First-principles data

At the PET-OMat-S (machine-learned potential) level, ScInAlGaN$_4$ (Imma) (-1.6% (010) biaxial strain) shows an energy relative to the unstrained cell of 7.507 meV/atom and a mean in-plane stress, positive in tension of -7.100 GPa.

According to EAM (force field), WMoAl$_{10}$ (P312) (under uniaxial strain of +1% in the [11$\bar{2}$0] direction) has an energy relative to the unstrained cell of 0.338 meV/atom and a uniaxial stress, positive in tension of 0.624 GPa.

According to r²SCAN, KNiPS$_4$ (P4$_2$/mnm) (+3% (001) biaxial strain) has an energy relative to the unstrained cell of 9.158 meV/atom and a mean in-plane stress, positive in tension of 1.899 GPa.

At the PET-MAD-S 1.6 (machine-learned potential) level, Zr6Co7Al16 (Fm-3m) (-0.5% uniaxial strain along [001]) shows an energy relative to the unstrained cell of 0.154 meV/atom and a uniaxial stress, positive in tension of -0.739 GPa.

At the LDA level, NaH (Fm-3m) (+2.4% uniaxial strain along [001], other dimensions held) shows an energy relative to the unstrained cell of 1.256 meV/atom and a uniaxial stress, positive in tension of 1.244 GPa.

According to EAM (force field), TiMo$_2$Ni$_9$ (R3m) (under uniaxial strain of +1% in the [0001] direction) has an energy relative to the unstrained cell of 0.904 meV/atom and a uniaxial stress, positive in tension of 2.377 GPa.

At the r²SCAN level, NbW$_3$C$_2$N$_2$ (Pmm2) (+2% (001) biaxial strain) (remark: doubtful) shows an energy relative to the unstrained cell of 21.67 meV/atom.

According to PET-OMAD-S+D3(BJ) (machine-learned potential), Sc$_3$In$_2$N$_5$ (R$\bar{3}$m) (under uniaxial strain of +2% in the [0001] direction) has an energy relative to the unstrained cell of 4.712 meV/atom and a uniaxial stress, positive in tension of 6.668 GPa.